DFT results

SnSi2CGe2 (space group P3m1), neutral H interstitial, under -2% of biaxial strain in the (0001) plane (on the ordered crystal's own axes), 54-atom cell, from the pure elements / vdW-DF-C09 (remark: doubtful: it includes the strain energy of another functional's geometry) / defect formation energy 0.9 eV
ScGa2AlO6 (space group Cm), neutral O vacancy (next to 1 Ga), 30-site supercell, all Δμ = 0 relative to the elemental phases / PBE / defect formation energy 4.5 eV
Cu2Ga2S3Se (space group C2), neutral Cu-on-Ga antisite, 32-atom cell, from the pure elements / PBEsol+D3(BJ) (remark: doubtful: it includes the strain energy of another functional's geometry) / defect formation energy 1.8 eV
HfAl3 (space group C2/m), neutral Hf vacancy, 32-atom supercell, Hf-rich conditions / PET-OMAD-S (machine-learned potential) / defect formation energy 2.1 eV